Computed values

Within GGA-PBEsol, Sc5CuS8 (F-43m) is found to have a lowest optical phonon at the zone centre (negative if imaginary) of 88.47 cm⁻¹ and a birefringence (extraordinary less ordinary index) of 0.000.
GaAl2BP4 (Amm2) was studied in GGA-PBEsol, where its lowest optical phonon at the zone centre (negative if imaginary) equals 77.87 cm⁻¹, its mean lattice thermal conductivity at 300 K equals 31.19 W/(m K) and its mean lattice thermal conductivity at 300 K with a single isotope of each element equals 32.06 W/(m K).
L21 AlCo2Ti (ε_[110] = -1%, uniaxial) was studied in SevenNet-l3i5 (machine-learned potential), where its lowest optical phonon at the zone centre (negative if imaginary) equals 148.9 cm⁻¹.
LaYCo (Immm) (at 4 GPa) was studied in PET-OMat-S (machine-learned potential), where its lowest optical phonon at the zone centre (negative if imaginary) equals 31.79 cm⁻¹.
Within HSE, GaCuLu (P63/mmc) is found to have a lowest optical phonon at the zone centre (negative if imaginary) of 61.29 cm⁻¹.
Within r²SCAN, BiNa2Cs (Pmmn) (ε_[010] = -0.5%, uniaxial) is found to have a lowest optical phonon at the zone centre (negative if imaginary) of 36.29 cm⁻¹.
Within GGA-PBEsol, GaPdSrBa (R3m) is found to have a lowest optical phonon at the zone centre (negative if imaginary) of 54.50 cm⁻¹, a resistivity from phonons at 300 K (in the basal plane) of 55.12 μΩ cm, a resistivity from phonons at 300 K (along c) of 71.50 μΩ cm, an electron-phonon coupling constant λ of 0.585 and an electrons' mean free path at 300 K of 3.710 nm.
ordered BaZn2Al0.5Ga0.5Sn (Amm2) was studied in GGA-PBEsol, where its lowest optical phonon at the zone centre (negative if imaginary) equals 36.98 cm⁻¹.
Within GGA-PBEsol, ordered InAs0.4Sb0.6 (R3m) is found to have a lowest optical phonon at the zone centre (negative if imaginary) of 25.38 cm⁻¹, a mean lattice thermal conductivity at 300 K of 8.534 W/(m K), a lattice thermal conductivity across the c axis at 300 K of 9.060 W/(m K) and a mean lattice thermal conductivity at 300 K with a single isotope of each element of 8.562 W/(m K).
Within HSE, ordered Hg0.5Cd0.5S0.5Se0.5 (P63mc) (at the lattice parameters of HgZnSSe) is found to have a lowest optical phonon at the zone centre (negative if imaginary) of 11.22 cm⁻¹.
Within HSE, BaSiN2 (I-42d) (+0.8% (110) biaxial strain) is found to have a lowest optical phonon at the zone centre (negative if imaginary) of 76.64 cm⁻¹.
Within MACE-MPA-0 (machine-learned potential), CoRu3 (C2/m) is found to have a lowest optical phonon at the zone centre (negative if imaginary) of 94.98 cm⁻¹.
AgCd2Fe (P4/mmm) (+3% (001) biaxial strain) was studied in HSE (remark: doubtful), where its lowest optical phonon at the zone centre (negative if imaginary) equals 76.19 cm⁻¹.
cubic cuprous nitride was studied in SevenNet-l3i5 (machine-learned potential), where its lowest optical phonon at the zone centre (negative if imaginary) equals 83.91 cm⁻¹.
LaMgNO (P4/mmm) was studied in MACE-MPA-0 (machine-learned potential), where its lowest optical phonon at the zone centre (negative if imaginary) equals -253.3 cm⁻¹.
Within r²SCAN, RhTi2 (I4/mmm) (-0.5% (100) biaxial strain) is found to have a lowest optical phonon at the zone centre (negative if imaginary) of 176.1 cm⁻¹.
Within GGA-PBEsol, rubidium hydrogen sulfide (RbHS) (Cmcm) (under an applied pressure of 4.5 GPa) is found to have a lowest optical phonon at the zone centre (negative if imaginary) of 53.73 cm⁻¹, a mean electronic relative permittivity of 3.595 and a long-wavelength refractive index (mean over directions) of 1.896.
ordered Cd0.2Hg0.8S0.8Se0.2 (R3m) was studied in r²SCAN, where its lowest optical phonon at the zone centre (negative if imaginary) equals 18.01 cm⁻¹.
AlGa3NAs3 (P3m1) was studied in GGA-PBEsol, where its lowest optical phonon at the zone centre (negative if imaginary) equals 46.83 cm⁻¹.
Heusler ScPd2In (Fm-3m) was studied in GGA-PBEsol, where its lowest optical phonon at the zone centre (negative if imaginary) equals 96.79 cm⁻¹.
Within GGA-PBEsol, GaCdY (P63mc) (under an applied pressure of 4 GPa) is found to have a lowest optical phonon at the zone centre (negative if imaginary) of 102.4 cm⁻¹.
CrRbS2 (R3m) (-1% (10-10) biaxial strain) was studied in PBEsol0, where its lowest optical phonon at the zone centre (negative if imaginary) equals 92.42 cm⁻¹.
Ti2Pt2Ni2InAl (P-4m2) (+1% uniaxial strain along [001]) was studied in GGA-PBEsol, where its lowest optical phonon at the zone centre (negative if imaginary) equals 68.99 cm⁻¹.
Within EAM (force field), D022 TaAl3 (I4/mmm) (-1% biaxial strain in the (001) plane) is found to have a lowest optical phonon at the zone centre (negative if imaginary) of 105.5 cm⁻¹.